Simulation summary

Calculations on rhombohedral AlGaSb$_{5}$Y$_{3}$ (R3m, rhombohedral) with r2SCAN meta-GGA yield a harmonic mean of the directional hole effective masses of 0.178 m_e.
Calculations on trigonal As$_{2}$Sr$_{3}$ (P-3m1, trigonal) with N12 yield a harmonic mean of the directional hole effective masses of 0.197 m_e, a VRH shear modulus G of 16.92 GPa, an aggregate Young's modulus Y (VRH) of 43.60 GPa, a single-crystal elastic constant C11 of 63.43 GPa, a single-crystal elastic constant C12 of 28.86 GPa and a single-crystal elastic constant C13 of 27.36 GPa.
With WC, we obtain for tetragonal ordered Mg$_{0.5}$Cd$_{0.25}$Zn$_{0.25}$Te (P-4m2, tetragonal) a harmonic mean of the directional hole effective masses of 0.285 m_e, a VRH shear modulus G of 12.50 GPa, an aggregate Young's modulus Y (VRH) of 33.99 GPa, a single-crystal elastic constant C11 of 63.34 GPa and a single-crystal elastic constant C12 of 24.09 GPa.
With r2SCAN meta-GGA, we obtain for BaCaPF (P4/nmm) a harmonic mean of the directional hole effective masses of 1.661 m_e.
Calculations on KNa2CaH5 (Immm) with DFT (PBEsol) (remark: doubtful) yield a harmonic mean of the directional hole effective masses of 1.420 m_e.
Calculations on cubic AsRuTa (F-43m, cubic) with MS-B86bl yield a harmonic mean of the directional hole effective masses of 0.620 m_e.
With r2SCAN meta-GGA, we obtain for Ag2GaScSe4 (I-4) a harmonic mean of the directional hole effective masses of 2.148 m_e.
With WC, we obtain for CaZrRhAl (F-43m) a harmonic mean of the directional hole effective masses of 0.455 m_e.
Calculations on orthorhombic AgPbS$_{2}$SeY (Cmcm, orthorhombic) with LMBJ yield a harmonic mean of the directional hole effective masses of 1.083 m_e.
With AM05, we obtain for monoclinic MgO$_{4}$Sr (C2, monoclinic) a harmonic mean of the directional hole effective masses of 1.826 m_e.
Calculations on rhombohedral Ge$_{2}$O$_{3}$ (R-3, rhombohedral) with rVV10 yield a harmonic mean of the directional hole effective masses of 1.002 m_e, a VRH shear modulus G of 26.40 GPa, an aggregate Young's modulus Y (VRH) of 67.17 GPa, a single-crystal elastic constant C11 of 198.3 GPa, a single-crystal elastic constant C12 of 66.14 GPa and a single-crystal elastic constant C13 of 15.51 GPa.
Calculations on tetragonal In$_{2}$O$_{5}$Sr$_{2}$ (I-42m, tetragonal) with DFT (PBEsol) yield a harmonic mean of the directional hole effective masses of 1.881 m_e, a VRH shear modulus G of 33.43 GPa, an aggregate Young's modulus Y (VRH) of 90.84 GPa, a single-crystal elastic constant C11 of 134.6 GPa and a single-crystal elastic constant C12 of 75.31 GPa.
Calculations on tetragonal Na$_{2}$Se$_{4}$SnZn (I-42m, tetragonal) with r2SCAN meta-GGA yield a harmonic mean of the directional hole effective masses of 1.374 m_e and a maximum phonon frequency at Γ (simulation cell) of 242.3 cm-1.
With DFT (PBEsol), we obtain for Mg4N2ClI (R-3m) a harmonic mean of the directional hole effective masses of 0.330 m_e, a VRH shear modulus G of 49.07 GPa, an aggregate Young's modulus Y (VRH) of 122.0 GPa, a single-crystal elastic constant C11 of 199.5 GPa and a single-crystal elastic constant C12 of 44.48 GPa.
Calculations on tetragonal BiLaO$_{4}$ (I4$_{1}$/a, tetragonal) with MS-B86bl (remark: doubtful) yield a harmonic mean of the directional hole effective masses of 3.631 m_e.
With DFT (PBEsol), we obtain for lithium aluminum diselenide (LiAlSe2) (P-3m1) a harmonic mean of the directional hole effective masses of 0.463 m_e, a VRH shear modulus G of 33.87 GPa, an aggregate Young's modulus Y (VRH) of 83.92 GPa, a single-crystal elastic constant C11 of 126.9 GPa and a single-crystal elastic constant C12 of 42.31 GPa.